Task: estimate the rev-vdW-DF2//r2SCAN+rVV10 result for the removal of one surface atom as Ag(g) on Ag(100) surface carrying 12.0 adsorbed oxygen atoms per nm², with no termination before adsorption (1.33 nm² surface cell) (remark: not checked against measurements; a rebuilt layer, which a real surface needn't reach; an upper bound).
Answer: energy of removal at the most favourable site found, using surface ligands where any are needed 2.62 eV

Task: estimate the r2SCAN+rVV10 result for the removal of one surface atom as RuCl3(g) on Ru(10-10) surface carrying 6.5 adsorbed chlorine atoms per nm², with no termination before adsorption (0.92 nm² surface cell) (remark: not checked against measurements; an upper bound; r2SCAN+rVV10's magnetism here may be an artefact).
Answer: energy of removal at the most favourable site found, using surface ligands where any are needed 8.56 eV

Task: estimate the RPBE//r2SCAN+rVV10 result for the removal of one surface atom as SiI4(g) on I/Si(100), coverage 5.1 I nm⁻², adsorbed on the clean p(2×2) buckled-dimer reconstruction (1.18 nm² surface cell) (remark: not checked against measurements; an upper bound).
Answer: energy of removal at the most favourable site found, using surface ligands where any are needed 4.32 eV

Task: estimate the HSE06//r2SCAN+rVV10 result for the removal of one surface atom as SiH4(g) on monolayer-H-terminated 4H-SiC(000-1), one H per surface C atom, after adsorbing 4.1 H per nm² (0.98 nm² surface cell) (remark: not checked against measurements; a rebuilt layer, which a real surface needn't reach; an upper bound; on the hexagonally stacked one of this polytype's two terraces).
Answer: energy of removal at the most favourable site found, using surface ligands where any are needed 5.61 eV